DFT results

At the DFT-PBEsol level, ZrSiC2 [P63mc] shows an electron effective mass of 0.46 m_e. According to rSCAN, orthorhombic HfZrPb2O6 [Pmm2, no. 25] ((001)-plane biaxial strain: -2%) has an electron effective mass of 0.33 m_e. According to DFT-r2SCAN, orthorhombic TiHfZrSr3O9 [Amm2, no. 38] (+1.5% (100) biaxial strain, out-of-plane dimension fixed) has an electron effective mass of 0.86 m_e. According to DFT-PBEsol, triclinic Al2Ga3InP2As4 [P1, no. 1] (-1% uniaxial strain parallel to [100]) has an electron effective mass of 0.08 m_e. According to r²SCAN+rVV10, HfSn2SiO8 [Cmm2] (-1.5% uniaxial strain along [010]) has an electron effective mass of 0.34 m_e. According to DFT-PBEsol, rhombohedral GeSi7 [R3m, no. 160] ((0001)-plane biaxial strain: +1.6%) has an electron effective mass of 0.27 m_e. At the DFT-PBE level, MgZnSn2O6 [R3] (-1.5% biaxial strain in the (0001) plane) shows an electron effective mass of 0.25 m_e. As measured, GaP (F-43m) has an electron mass of 0.25 m_e (n-type, cyclotron mass, B along [100], pulsed-field cyclotron resonance). According to TASK, 2H-GaP (remark: doubtful) has an electron effective mass of 0.32 m_e. At the DFT-PBEsol level, trigonal Ga2PAs [P3m1, no. 156] ((0001)-plane biaxial strain: +4.5%) (remark: doubtful: the gap is so narrow that the bands may be inverted) shows an electron effective mass of 0.12 m_e. According to DFT-PBE, Hf2Zr3O10 [R-3m] (at 5 GPa) has an electron effective mass of 1.01 m_e. According to optB88-vdW, monoclinic Cu7InO4 [C2/m, no. 12] ((001)-plane biaxial strain: +3.6%) has an electron effective mass of 0.23 m_e. At the SCAN level, an atomically thin sheet of GaN shows an electron effective mass of 0.24 m_e. At the revPBE+D3(BJ) level, an atomically thin sheet of Sb2S3 (in-plane strain: +2.4%, biaxial) shows an electron effective mass of 0.22 m_e. According to DFT-r2SCAN, orthorhombic TiZrHf2O8 [Pmm2, no. 25] (P = 1.5 GPa) (remark: doubtful) has an electron effective mass of 3.33 m_e. According to DFT-PBE, orthorhombic YAl2N3 [Immm, no. 71] has an electron effective mass of 0.39 m_e. According to GLLB-SC, 2H-ScCuO2 ((0001)-plane biaxial strain: -1%) has an electron effective mass of 0.74 m_e. At the DFT-PBEsol level, hexagonal AlGaN2 [P-6m2, no. 187] shows an electron effective mass of 0.22 m_e. According to optB88-vdW, trigonal TiSi3O8 [P3m1, no. 156] (+4.5% (10-10) biaxial strain, out-of-plane dimension fixed) (remark: doubtful) has an electron effective mass of 5.26 m_e. According to DFT-PBE, an atomically thin sheet of Ga2SeS (in-plane strain: +3%, biaxial) has an electron effective mass of 0.18 m_e. At the DFT-r2SCAN level, rhombohedral AlLiTe2 [R3m, no. 160] shows an electron effective mass of 0.17 m_e. At the DFT (LDA) level, orthorhombic Zr2PbSnO6 [Pmm2, no. 25] shows an electron effective mass of 0.36 m_e. According to DFT-PBEsol, CaCo2Se4 [Fd-3m] has an electron effective mass of 0.42 m_e. According to PBEsol+D3(BJ), trigonal SnGeSi2O8 [P3, no. 143] (P = 6 GPa) has an electron effective mass of 0.67 m_e. According to DFT (LDA), monoclinic GeC3O8 [C2, no. 5] ((001)-plane biaxial strain: +4.5%) has an electron effective mass of 0.91 m_e. According to DFT-PBE, Ta2NbVO10 [Pm] (-2.4% biaxial strain in the (001) plane, other dimensions held) has an electron effective mass of 1.46 m_e. According to DFT-PBE, monoclinic Zn7MgO8 [Pm, no. 6] ((010)-plane biaxial strain: +0.8%) has an electron effective mass of 0.17 m_e. At the DFT-PBE level, orthorhombic NbYO4 [Cmmm, no. 65] (P = 12 GPa) shows an electron effective mass of 0.82 m_e. According to DFT-PBE, cubic GaSrLi3Te4 [P-43m, no. 215] has an electron effective mass of 0.27 m_e. According to DFT-PBE, Pb2TiSnO6 [R3m] (on the lattice of Pb2ZrSnO6) (remark: doubtful) has an electron effective mass of 0.59 m_e. According to PBE+D3(BJ), hexagonal AlGaB2N4 [P-6m2, no. 187] has an electron effective mass of 0.76 m_e. According to DFT-PBE, TiSiC2 [R3m] (remark: doubtful) has an electron effective mass of 0.81 m_e. According to DFT-PBEsol, tetragonal ZnCdMg2O4 [P4/mmm, no. 123] (P = 6 GPa) (remark: doubtful: the gap is so narrow that the bands may be inverted) has an electron effective mass of 0.22 m_e.